bcc Fe (Im-3m), (110) surface, 5.9 Å film by DFT-r2SCAN -> magnetic moment per atom 2.82 Bohr magnetons per atom
ordered Cd0.5Zn0.5Cl2 (C2/m), nanosheet, thickness 1 layer by PBE+D3(BJ) -> calculated energy band gap 4.08 eV
ZrPtS2Se2 (Pm), nanosheet, thickness 1 layer by PBE+D3(BJ) (remark: doubtful) -> electron affinity 4.87 eV
Hf2Zr2CN3 (R-3m), neutral Hf-on-Zr antisite defect, 32 atoms/cell by DFT-PBE -> density of electronic states g(E) within roughly 0.4 eV on either side of the Fermi level 0.290 states/eV per atom
AgAuIn2O4 (P-6m2) by MACE-MPA-0 (machine-learned potential) -> softest optical mode frequency at q = 0 (negative if unstable) 39.14 cm^-1
Mg5CdO6 (C2/m), neutral Mg vacancy (site 2 of 3), 36-atom cell, chemical potentials of the pure elements by DFT-PBE -> defect formation enthalpy ΔH_f 7.53 eV
hexagonal lanthanum oxide (P-3m1) by DFT-PBEsol -> lattice parameter along the a axis 3.905 Å, unit cell dimension c 6.036 Å; vs experimental value: a = 3.937, c = 6.13 Å (hexagonal)
(001)-oriented rock-salt magnesium oxide surface, film thickness 10.5 Å by SCAN (remark: doubtful: it includes the strain energy of another functional's geometry) -> surface energy per unit area 1.16 J/m²; vs experimental value: surface energy 1.15 J/m² (rock-salt, (001) face)